Simulation summary

At the PBE level, L12 PtNi₃(111) surface (Pm-3m) (film thickness 10.6 Å) shows a magnetic moment per atom of 0.65 μB/atom.